First-principles data

With DFT (PBEsol), we obtain for Sc2CuIn3 [P3m1] a bulk elastic modulus of 77 GPa.
With PET-MAD-S 1.6 (machine-learned potential), we obtain for YScZnIn [P-43m, #215] a bulk elastic modulus of 65 GPa.
Calculations on Mg2LaTaO6 [R3, #146] with DFT (PBEsol) yield a bulk elastic modulus of 126 GPa.
Calculations on Mn2Co4AlSn [R-3m, #166] with r2SCAN meta-GGA yield a bulk elastic modulus of 178 GPa.
Calculations on PdPt2Al [P4/mmm, #123] with r2SCAN meta-GGA yield a bulk elastic modulus of 226 GPa.
Calculations on USi3 [Pm-3m] with HSE06 hybrid DFT yield a bulk elastic modulus of 148 GPa.
With DFT (PBEsol), we obtain for Sr4AuIn3 [Pmm2] (remark: doubtful: it relaxed to a cell whose proportions differ from the given one's by over 8%) a bulk elastic modulus of 30 GPa.
Calculations on Sr2AgTl [P21/m, #11] with DFT (PBEsol) yield a bulk elastic modulus of 24 GPa.
With r2SCAN meta-GGA, we obtain for RbKTiCl6 [I-4, #82] (cell parameters taken from RbKZrCl6) a bulk elastic modulus of 7 GPa.
With EAM (force field), we obtain for WNi3 [Pm-3n] a bulk elastic modulus of 187 GPa.
With DFT (PBEsol), we obtain for Ti3CrTe6 [R-3, #148] a bulk elastic modulus of 54 GPa.
With SevenNet-l3i5 (machine-learned potential), we obtain for TaCr2Mo8 [C2/m, #12] a bulk elastic modulus of 248 GPa.
With SevenNet-0 (machine-learned potential), we obtain for Mo3Pt5 [Pbam, #55] a bulk elastic modulus of 250 GPa.
Calculations on SrCoCuGe2 [I-4m2, #119] with MACE-MPA-0 (machine-learned potential) yield a bulk elastic modulus of 64 GPa.
Calculations on PtGe2SeTe2 [Imm2] with PET-OMat-S (machine-learned potential) yield a bulk elastic modulus of 40 GPa.
Calculations on CuMn2IO6 [R3, #146] with CHGNet 0.3.0 (machine-learned potential) yield a bulk elastic modulus of 64 GPa.
With HSE06 hybrid DFT, we obtain for HfPdCdAl [F-43m] a bulk elastic modulus of 130 GPa.
Calculations on MoFeIr2 [Pmmm, #47] with r2SCAN meta-GGA (remark: not the ground state) yield a bulk elastic modulus of 289 GPa.
Calculations on Fe2Co3Pd4 [C2/m, #12] with EAM (force field) yield a bulk elastic modulus of 184 GPa.
Calculations on WMoIrRh [Pmmm, #47] with DFT (PBEsol) yield a bulk elastic modulus of 332 GPa.
Calculations on Li5SbO4 [C2/m] with MACE-MPA-0 (machine-learned potential) yield a bulk elastic modulus of 67 GPa.
With DFT (PBEsol), we obtain for NaPuCO5 [P63/mmc, #194] a bulk elastic modulus of 44 GPa.
With DFT-LDA, we obtain for TaIrCo4 [F-43m] (remark: doubtful) a bulk elastic modulus of 289 GPa.
Calculations on CsK2F3 [P-3m1, #164] with DFT (PBEsol) yield a bulk elastic modulus of 30 GPa.